Computed values

* amorphous SiO$_{2}$ surface with an OH density of 4.1 nm⁻², tricarbonyl(trimethylenemethane)ruthenium adsorbed on a full inhibitor layer of benzotriazole (bound by benzotriazole + OH* → C6H4N3* + H2O; 2.1 per nm²), 1.45 nm² of surface per supercell: transition-state theory on ωB97M-V//r2SCAN+rVV10 (remark: not checked against measurements; one patch of a glass that a learned potential made; the slab has a lower form; with estimated vibrations) Arrhenius E$_{a}$ for molecular desorption at 250 °C 0.76 eV, lg(k$_{des}$/s⁻¹), molecular desorption, T = 150 °C 8.5, lg(k$_{des}$/s⁻¹), molecular desorption, T = 250 °C 10.2, lg(k$_{des}$/s⁻¹), molecular desorption, T = 350 °C 11.4